DFT results

A surface Ti atom (bonded to 5 N and H; 0.2 Å below the adsorbate-free surface's top heavy atom) beside the adsorbed product of the step Ta(NtBu)(NEt2)3 → Ta(NtBu)(NEt2)2* + NEt2* on bare (100) face of TiN (coverage 0.86 × 10¹⁴ cm⁻²) was studied in r2SCAN ΔSCF on r2SCAN+rVV10 geometries (remark: its lab check passed, but had no case like this; the product may have lower forms), where its Ti 2p3/2 BE shift from the substrate signal equals -0.03 eV, its initial-state component of the Ti 2p3/2 binding energy shift with respect to the substrate line equals 0.01 eV and its final-state term of ΔEB(Ti 2p3/2) relative to the substrate peak equals -0.04 eV.
Within HSE06 on r2SCAN geometries, a surplus Ni atom in BPSG with three B and two P atoms per 14 Si atoms (charge state +2, EF at midgap, averaged over the lowest-energy site of each cell) (remark: not checked against measurements; the glass is a bond-switching model) is found to have a solution energy with a gas-phase Ni atom as reference of -1.60 eV.
Within HISS, N-vacancy defect near the interface between Si3N4 and Si(111) (5.4 Å into the amorphous Si3N4 from interface 1, site bonded to 3 Si, EF at the VBM of Si, vs. N2 molecules) (remark: one site in one model; the defect moves or rebonds away from this site; not checked against measurements) is found to have an E_form(q = -1) of 4.51 eV.
Within LAK on r2SCAN geometries, an O atom (bonded to 2 In and 1 Ga; 2.33 Å from the defect) at interstitial H (charge +1; as a hydroxyl; nearest metals Ga at 2.5 Å, In at 2.6 Å, In at 2.8 Å, In at 2.8 Å and In at 3.1 Å) in amorphous phase of In-Ga-Zn-O with 2:3:1 cation stoichiometry (remark: such values missed their lab check; a learned potential made the glass) is found to have a ¹⁷O QCC (C_Q) of 4.66 MHz.
Within HISS, a near-interface Si vacancy at nitrided SiO2 on the polar faces of 4H-SiC (5.8 Å into the 4H-SiC from interface 1, the Si face, (0001), of 4H-SiC against nitrided SiO2, at a site bonded to 4 C) (remark: one site in one model; the defect moves or rebonds away from this site; includes a wider rearrangement of the stack; the same calculation in HSE06 missed its lab check) is found to have an effective Hubbard correlation energy U of the defect at charge +1 of 0.75 eV and an effective Hubbard correlation energy U of the defect at charge 0 of -0.03 eV.
Within HSE06, Hg substituting for Al (Hg(Al)) in α-alumina [R-3c, no. 167] (charge +1, spin 1, about C3 symmetry, nucleus: O with 4 Al at 1.84 to 2.01 Å, 4.2 Å from the atom with the most spin, mean of 3 alike) is found to have a ¹⁷O principal hyperfine coupling constant (smallest in magnitude) of -1.16 MHz, a ¹⁷O A-tensor eigenvalue of intermediate magnitude of -1.26 MHz, a ¹⁷O principal hyperfine coupling constant (largest in magnitude) of -7.09 MHz and an A_iso^core(¹⁷O) of 1.54 MHz.
An O atom (bonded to 3 In and 1 Zn; 2.76 Å from the defect) at an O vacancy holding one H (charge -1; as H on metal; the missing O was bonded to 4 In; nearest metals In at 2.0 Å, In at 2.0 Å, In at 2.5 Å, In at 2.5 Å and Zn at 3.4 Å) in amorphous phase of In-Ga-Zn-O with 10:1:1 cation stoichiometry was studied in LAK on r2SCAN geometries (remark: such values missed their lab check; a learned potential made the glass; it may ionize in a larger cell; metals trap two of the electrons, and in HSE06 such forms are almost never as stable as charge +1), where its ¹⁷O QCC (C_Q) equals -2.74 MHz.
Co on Al's site in wurtzite AlN [P63mc] (charge -1, spin 3/2, about C3v symmetry, nucleus: Al with 4 N at 1.86 to 1.90 Å, 3.07 Å from the atom with the most spin, mean of 3 alike) was studied in r2SCAN on HSE06 geometries, where its e²qQ/h of ²⁷Al equals -2.70 MHz and its Voronoi spin population of the atom equals 0.004 electrons.
An O atom (neighbours Ga at 1.84 Å (which has 4 O), Ga at 1.86 Å (4 O), Zn at 1.95 Å (4 O)) in amorphous Ga-Zn oxide (Ga:Zn = 1:1) (defect-free, quenched sample 6) was studied in r2SCAN ΔSCF (remark: not checked against measurements; a learned potential made the glass), where its O 1s core-level shift (CLS) from the mean O binding energy in the pristine film equals 0.41 eV.
Pt diffusing interstitially in bixbyite scandium oxide (path: the lowest for long-range travel, charge +2) was studied in HSE06 (remark: not checked against measurements), where its activation energy for migration equals 1.32 eV.
Within PBEsol ΔSCF on r2SCAN+rVV10 geometries, a Ga atom (in CH3Ga; bonded to C, and to 3 O of the surface) of the adsorbed product of the step O-H* + O-GaMe2* → (O)2GaMe* + CH4 (earlier: GaMe3 binds at O-H and loses Me as CH4) on hydroxylated wurtzite ZnO(0001), with 5.6 bridging OH per nm² (coverage 0.92 per nm²) (remark: its lab check passed, but had no case like this; the slab has an unscreened polarization field; the slab's own field lowers the top's lines by roughly 0.2 eV against the substrate's; its calibration, in a metal, may not carry over; the product may have lower forms) is found to have a binding energy Eb of the gallium 2p3/2 level with respect to the vacuum level of the surface without adsorbates (calibrated to one measured line) of 1119.85 eV.
Interstitial W in InAlP2 [P-4m2] was studied in HSE06 (remark: a lower state may be missing; spin-orbit coupling matters here, and is left out; less sure for a partly filled d or f shell; this method missed its lab check), where its (1+/2+) double donor level above the valence band equals 0.75 eV, its (1+/2+) double donor level below the conduction band equals 1.52 eV, its (0/1+) donor level above the valence band equals 1.28 eV and its (0/1+) donor level below the conduction band equals 0.98 eV.
Within ωB97M-V/SMD//B3LYP-D4, aqueous-phase scission of the germanium–silicon bond in Ge(SiH3)2(OH)-SiH3 (a molecular model for SiGe) by the NH2O⁻ ion (1 M etchant, 3 more waters treated explicitly, associative channel) (remark: this method missed its lab check; ωB97M-V's barriers for Ge and SiGe are far above those from measured etch rates) is found to have a gas-phase ΔEel part of the activation Gibbs energy at 25 °C of -22.1 kJ mol⁻¹, a continuum solvation component of the Gibbs free energy barrier at 25 °C of 59.5 kJ mol⁻¹, a contribution of the zero-point energy change to the free energy of activation at 25 °C of -5.2 kJ mol⁻¹, a thermal correction to ΔH‡ at 25 °C (ZPE not included) of 1.0 kJ mol⁻¹ and an entropic barrier −TΔS‡ at 25 °C of 51.8 kJ mol⁻¹.
The reaction Sn-O + NH3 → Sn-NH2 + H-O of one molecule with one Sn-O bond in SnO2 (amorphous) (lowest identified by screening such bonds) was studied in rev-vdW-DF2 on r2SCAN+rVV10 geometries (remark: the same calculation in r2SCAN+rVV10 missed its lab check on reaction energies; a learned potential made the glass; the search is unsure in glasses with a metal), where its ΔrE relative to the infinitely separated molecule and glass, negative if exoergic equals -0.62 eV.
Cr in an interstitial position (Cr(i)) in rhombohedral yttrium oxyfluoride [R-3m, no. 166] was studied in HSE06 (remark: a lower state may be missing; less sure for a partly filled d or f shell; the carriers may be the host's own; a charge may not be stable; the host's gap may be too narrow; this method missed its lab check), where its (3+/4+) transition level above the valence band equals 0.43 eV and its (3+/4+) transition level below the conduction band equals 6.21 eV.
Within DD-PBE0 on HSE06 geometries, an oxygen divacancy (V(O)–V(O)) in zirconium silicate [I4_1/amd, no. 141] (charge -3, spin 1/2, about C1 symmetry, nucleus: Zr with 6 O at 2.13 to 2.72 Å and 1 Zr at 3.09 Å, 3.09 Å from the atom with the most spin) (remark: hardly checked against measurements for such a metal; the orbital term is left out, and may be large; the isotropic part lacks core polarization) is found to have a ⁹¹Zr dipolar hyperfine term T (A∥ = a_iso + 2T) of -9.55 MHz.
a Zn vacancy near the interface of amorphous Al2O3 on ZnO(11-20) (2.3 angstroms inside the ZnO from interface 1) was studied in HSE06 (remark: one site in one model; shallow levels aren't counted; the defect moves or rebonds away from this site), where its most stable defect charge state with the Fermi energy at the valence-band maximum of ZnO equals 2 e and its stable charge q at the ZnO conduction-band edge Fermi level position equals -2 e.
Within LAK on r2SCAN geometries, AlAs:Cd (F-43m, [Cd] = 1.4×10²¹ cm⁻³, 6.25% of the Al sublattice) (periodic dopants in charge state q = 0, undoped lattice parameters from r2SCAN, w/o SOC) (remark: not checked against measurements) is found to have a spectral weight of the unfolded band at the Fermi surface of 60 %, a Cd-derived fraction of the band at the Fermi level EF of 8.7 % and a band weight on replaced host atom (undoped, at FS) of 1.2 %.
An In atom (bonded to 5 O at 2.10 to 2.25 Å) in a-InGaZnO4 (cooling rate 3 K/ps) (quenched, defect-free, sample ID 6) was studied in HSE06 on r2SCAN geometries (remark: such values missed their lab check, which had only other elements; a learned potential made the glass), where its QCC C_Q for In-115 equals -243 MHz.
A C atom (in C4H10Al; bonded to 3 H and C; one of 2 alike) of reacted AlEt3 (split into C4H10Al (on Ge) and C2H5 (on Ge)) on bare Ge(100) slab with p(2×2) dimer buckling (coverage 0.78 × 10¹⁴ cm⁻²) was studied in HSE06 ΔSCF on r2SCAN+rVV10 geometries (remark: not checked against measurements; other products may be lower), where its C 1s binding energy shift relative to C bonded to 3 H and C in gas-phase AlEt3 equals -1.01 eV.
Within r²SCAN, cation-substituted wurtzite AlN with 25 Mg and 25 Zr atoms per 100 cation sites and all dopants in every other cation layer perpendicular to the c axis (variable-cell relaxation to zero stress, Al24Mg12Zr12N48 supercell) is found to have a low-frequency dielectric constant for E ⊥ c, clamped cell of 10.54 and an ε33^S (static) of 12.58.
Within HSE06, interstitial H near the interface of SiO2 on Si(110) (4.4 Å into the amorphous SiO2 from interface 1, bonded to 1 O at charge +1, bonded to 1 Si at charge -1) (remark: one site in one model; one charge is only metastable; its rebonding leaves an atom further out short of a bond; this method missed its lab check; includes rebonding) is found to have a mass-weighted structural difference between the equilibrium geometries in charge states 0 and -1 of 6.1 amu^½ Å.
Within HSE06, Ti on Zr's site in monoclinic ZrO2 [P21/c] (charge -1, spin 1/2, about C1 symmetry, nucleus: O with 2 Zr at 2.01 to 2.12 Å and 1 Ti at 2.05 Å, 2.05 Å from the atom with the most spin) is found to have a ¹⁷O isotropic hyperfine coupling constant of 4.42 MHz, an electron–nuclear dipolar coupling constant T for ¹⁷O (A∥ = A_iso + 2T) of -1.96 MHz, a ¹⁷O quadrupole coupling constant of 0.81 MHz, an EFG asymmetry parameter η of 0.69, a Voronoi spin population of the atom of 0.016 electrons and a PAW-sphere s spin population of the atom of -0.001 electrons.
HfO2/GaN(0001) interface with a nearby oxygen vacancy (depth 0.8 Å in a-HfO2 from interface 1 with the Ga face (0001) of GaN, site with 1 Ga and 2 Hf neighbours) was studied in TASK (remark: one site in one model; one charge is only metastable; the glass itself may hold the carrier; includes a wider rearrangement of the stack; not converged with the cell's size; the same calculation in HSE06 missed its lab check), where its ε(0/-1) − E_VBM, GaN equals 3.90 eV and its ε(0/-2) − E_VBM, GaN equals 3.97 eV.